formula & system & functional & remark & result \\
\hline
gallium zinc oxide (amorphous, 1 Ga per 5 Zn) & Zn atom (bonded to 4 O; 3.79 Å from the defect) at interstitial H (charge -1; as H on metal; nearest metals Zn at 1.6 Å, Zn at 1.8 Å, Zn at 3.0 Å, Zn at 3.0 Å and Zn at 3.2 Å) & DFT (r2SCAN) & such values missed their lab check; a learned potential made the glass; usually not the lowest form at this charge & ⁶⁷Zn quadrupolar coupling constant C_Q 10.6 MHz; quadrupolar asymmetry parameter η_Q 0.35 \\
amorphous Ga-Zn oxide (Ga:Zn = 2:1) & Zn atom (bonded to 5 O; to 3 O without the defect; 2.59 Å from the defect) at interstitial H (charge +1; as a hydroxyl; nearest metals Zn at 2.4 Å, Ga at 2.4 Å, Ga at 2.6 Å, Zn at 2.6 Å and Ga at 2.8 Å) & HSE06 on r²SCAN geometries & such values missed their lab check; a learned potential made the glass; includes a lasting rearrangement of the glass & ⁶⁷Zn quadrupolar coupling constant C_Q 27.8 MHz \\
non-crystalline In–Ga–Zn oxide with [In]:[Ga]:[Zn] = 1:3:6 & Zn atom (bonded to 5 O; to 4 O without the defect; 2.87 Å from the defect) at interstitial H (charge -1; as a hydroxyl; nearest metals Ga at 2.5 Å, Zn at 2.7 Å, Ga at 2.8 Å, Zn at 2.9 Å and In at 2.9 Å) & LAK on r²SCAN geometries & such values missed their lab check; a learned potential made the glass; metals trap two of the electrons, and in HSE06 such forms are almost never as stable as charge +1; includes a lasting rearrangement of the glass & ⁶⁷Zn quadrupolar coupling constant C_Q 21.8 MHz \\
non-crystalline In–Ga–Zn oxide with [In]:[Ga]:[Zn] = 2:1:3 & Zn atom (neighbours O at 1.94, 1.96, 2.01 and 2.10 Å; nearest metal Zn at 2.90 Å; 2.44 Å from the defect) at interstitial H (charge +1; as a hydroxyl; nearest metals Zn at 2.4 Å, Zn at 2.4 Å, In at 2.5 Å, In at 2.6 Å and In at 2.7 Å) & LAK on r²SCAN geometries & such values missed their lab check; a learned potential made the glass & ⁶⁷Zn quadrupolar coupling constant C_Q 30.7 MHz; quadrupolar asymmetry parameter η_Q 0.56 \\
indium zinc oxide (amorphous, 2 In per 1 Zn) & Zn atom (bonded to 5 O; 3.39 Å from the defect) at an O vacancy holding one H (charge +1; as H on metal; the missing O was bonded to 3 In; nearest metals In at 2.0 Å, In at 2.3 Å, In at 2.4 Å, In at 3.1 Å and In at 3.2 Å) & DFT (r2SCAN) & such values missed their lab check; a learned potential made the glass; the structure isn't a minimum in HSE06 & ⁶⁷Zn quadrupolar coupling constant C_Q 21.3 MHz; quadrupolar asymmetry parameter η_Q 0.68 \\
amorphous Ga-Zn oxide (Ga:Zn = 1:2) & Zn atom (bonded to 4 O; to 5 O without the defect; 2.70 Å from the defect) at interstitial H (charge -1; as a hydroxyl; nearest metals Zn at 2.2 Å, Zn at 2.4 Å, Zn at 2.4 Å, Zn at 2.4 Å and Zn at 2.7 Å) & LAK on r²SCAN geometries & such values missed their lab check; a learned potential made the glass; metals trap two of the electrons, and in HSE06 such forms are almost never as stable as charge +1; includes a lasting rearrangement of the glass & ⁶⁷Zn quadrupolar coupling constant C_Q -17.0 MHz \\
indium zinc oxide (amorphous, 1 In per 3 Zn) & Zn atom (bonded to 4 O and 1 H; to 5 O without the defect; 2.16 Å from the defect) at an O vacancy holding one H (charge +1; as H on metal; the missing O was bonded to 1 In and 3 Zn; nearest metals In at 1.8 Å, Zn at 2.1 Å, Zn at 2.2 Å, Zn at 2.2 Å and In at 3.3 Å) & LAK on r²SCAN geometries & such values missed their lab check; a learned potential made the glass & ⁶⁷Zn quadrupolar coupling constant C_Q -18.5 MHz \\
gallium zinc oxide (amorphous, 1 Ga per 1 Zn) & Zn atom (bonded to 4 O; 3.51 Å from the defect) at an O vacancy with one H 2.8 Å away (charge -1; as H on metal; the missing O was bonded to 2 Ga and 1 Zn; the metals nearest to the vacant site are Ga at 1.5 Å, Zn at 1.9 Å, Ga at 2.1 Å, Zn at 3.3 Å and Ga at 3.4 Å) & LAK on r²SCAN geometries & such values missed their lab check; a learned potential made the glass; metals trap two of the electrons & ⁶⁷Zn quadrupolar coupling constant C_Q -23.3 MHz \\
amorphous In-Ga-Zn oxide (In:Ga:Zn = 2:1:2) & Zn atom (bonded to 3 O and 1 H; to 4 O without the defect; 1.77 Å from the defect) at an O vacancy holding one H (charge +1; as H on metal; the missing O was bonded to 1 In, 1 Ga and 1 Zn; nearest metals Ga at 1.9 Å, Zn at 2.2 Å, Zn at 2.7 Å, In at 3.0 Å and Ga at 3.7 Å) & HSE06 on r²SCAN geometries & such values missed their lab check; a learned potential made the glass; the sign means little, as η is near 1 & ⁶⁷Zn quadrupolar coupling constant C_Q 21.9 MHz \\
non-crystalline In–Ga–Zn oxide with [In]:[Ga]:[Zn] = 1:1:4 & Zn atom (bonded to 4 O at 1.92 to 2.03 Å), melt-quench model no. 6, without defects & DFT (r2SCAN) & such values missed their lab check; a learned potential made the glass & ⁶⁷Zn quadrupolar coupling constant C_Q 18.2 MHz; quadrupolar asymmetry parameter η_Q 0.05 \\
indium zinc oxide (amorphous, 1 In per 2 Zn) & Zn atom (bonded to 4 O at 1.90 to 2.06 Å) (the higher in coupling of 2 such), melt-quench model no. 5, without defects & HSE06 on r²SCAN geometries & such values missed their lab check; a learned potential made the glass & ⁶⁷Zn quadrupolar coupling constant C_Q 23.6 MHz \\
non-crystalline In–Ga–Zn oxide with [In]:[Ga]:[Zn] = 5:1:6 & Zn atom (bonded to 4 O; 2.43 Å from the defect) at interstitial H (charge +1; as a hydroxyl; nearest metals Zn at 2.4 Å, Zn at 2.4 Å, In at 2.6 Å, Ga at 2.7 Å and In at 2.9 Å) & HSE06 on r²SCAN geometries & such values missed their lab check; a learned potential made the glass; the sign means little, as η is near 1 & ⁶⁷Zn quadrupolar coupling constant C_Q 14.1 MHz \\
non-crystalline In–Ga–Zn oxide with [In]:[Ga]:[Zn] = 1:1:2 & Zn atom (bonded to 4 O; 3.31 Å from the defect) at an O vacancy with one H 3.4 Å away (charge -1; as H on metal; the missing O was bonded to 1 Ga and 3 Zn; the metals nearest to the vacant site are Zn at 1.5 Å, Ga at 1.6 Å, Zn at 2.8 Å, Zn at 3.3 Å and Zn at 3.4 Å) & LAK on r²SCAN geometries & such values missed their lab check; a learned potential made the glass; metals trap two of the electrons, and in HSE06 such forms are almost never as stable as charge +1 & ⁶⁷Zn quadrupolar coupling constant C_Q 23.3 MHz \\
amorphous In-Zn oxide (In:Zn = 1:5) & Zn atom (bonded to 4 O; 3.08 Å from the defect) at interstitial H (charge -1; as a hydroxyl; nearest metals Zn at 2.4 Å, Zn at 2.6 Å, Zn at 2.7 Å, Zn at 2.9 Å and Zn at 3.0 Å) & HSE06 on r²SCAN geometries & such values missed their lab check; a learned potential made the glass; it may ionize in a larger cell; metals trap two of the electrons, and in HSE06 such forms are almost never as stable as charge +1 & ⁶⁷Zn quadrupolar coupling constant C_Q -28.0 MHz \\
amorphous In-Ga-Zn oxide (In:Ga:Zn = 10:1:1) & Zn atom (bonded to 4 O at 1.92 to 2.02 Å), defect-free, quenched sample 6 & DFT (r2SCAN) & such values missed their lab check; a learned potential made the glass & ⁶⁷Zn quadrupolar coupling constant C_Q -17.6 MHz; quadrupolar asymmetry parameter η_Q 0.87 \\